DFT results

[HISS] F_O defect in amorphous In₂O₃, mean over sites, Fermi level at the conduction band minimum, against ½F2 and ½O2 (remark: a learned potential made the glass; not checked against measurements; some sites trap no further electrons): E_form, charge state +1 = -1.21 eV
[optB88-vdW//rev-vdW-DF2] CCHCHCHCHC adsorbed on Si-terminated C54-TiSi2(111) (remark: the same calculation in rev-vdW-DF2 missed its lab check): reaction energy of formation from gaseous CH₄ and gaseous H₂ = 7.17 eV
[HSE06] N_O defect in a-Ga-Zn-O (Ga/Zn = 5/1), at an O site originally bonded to Ga at 1.80 Å, Ga at 1.83 Å, Zn at 2.03 Å, Fermi level at the conduction band minimum, against ½N2 and ½O2 (remark: a learned potential made the glass; not checked against measurements, and a related check on crystals missed; one site in one model): E_form, charge state +1 = 6.32 eV, E_form, charge state -1 = 3.41 eV
[r2SCAN+rVV10//rev-vdW-DF2] SiBr3 adsorbed on Si-terminated HfSi(210) (axes b < c < a) (remark: the same calculation in rev-vdW-DF2 missed its lab check): energy of formation from HBr(g), SiH₄(g) and H₂(g) = -4.55 eV
[RPBE//rev-vdW-DF2] Mo(CH2CCH2) adsorbed on Mo(111) (remark: the same calculation in rev-vdW-DF2 missed its lab check): reaction energy of formation from solid molybdenum, gaseous CH₄ and gaseous H₂ = 3.08 eV
[rev-vdW-DF2] Ta(NH₃)Br₂* on the N-terminated ε-TaN(10-11) surface (remark: this method missed its lab check; some starts fell apart, so it may be short-lived): E_f (vs. Ta(s), HBr(g), NH₃(g), H₂(g)) = -5.00 eV
[rev-vdW-DF2] cyclo[CH₂CH₂CH₂CHCH₂CH₂CHCH] surface species on iridium (111) (remark: this method missed its lab check): reaction energy of formation from gaseous CH₄ and gaseous H₂ = 5.66 eV
[RPBE//rev-vdW-DF2] CH3C(CH3)NC(CH3)N adsorbed on Co/Si-terminated CoSi(100) (remark: the same calculation in rev-vdW-DF2 missed its lab check): energy of formation from CH₄(g), NH₃(g) and H₂(g) = 6.37 eV
[RPBE//rev-vdW-DF2] atomically adsorbed hydrogen on the Si termination of tetragonal MoSi₂(112) after preadsorption of 16.9 Si atoms per nm², 1.24 nm² cell (remark: the same calculation in rev-vdW-DF2 missed its lab check on clean surfaces; the surface itself rearranges; the layer rearranges into a lower form than its reference; the layer has a lower arrangement that the search missed): ΔEf (vs. H₂(g)) = -0.60 eV, adsorption energy difference from the bare surface (positive if weaker) = -0.12 eV
[HSE06] As on Ga's site near the interface of Al2O3 on As-terminated In0.5Ga0.5As(001), 2.2 Å into the In0.5Ga0.5As from interface 2, the lower As-terminated (001) face of In0.5Ga0.5As against Al2O3, at a site bonded to 4 As, Fermi level at the VBM of In0.5Ga0.5As, against grey As and α-Ga (remark: one site in one model; includes a wider rearrangement of the stack; a hybrid's energy for a metal is a doubtful reference; not checked against measurements): E_form(q = +2) = 0.92 eV
[rev-vdW-DF2] adsorbed SiCl₂I on Si-terminated NiSi₂(111) (remark: this method missed its lab check): formation energy relative to HCl(g), SiH₄(g), HI(g) and H₂(g) = -3.32 eV
[optB88-vdW//rev-vdW-DF2] CHCCHC on O/Ru(0001) at an O precoverage of 3.9 atoms/nm², 1.02 nm² cell (remark: the same calculation in rev-vdW-DF2 missed its lab check on clean surfaces): reaction energy of formation from gaseous CH₄ and gaseous H₂ = 4.68 eV, adsorption energy difference from the bare surface (positive if weaker) = 0.81 eV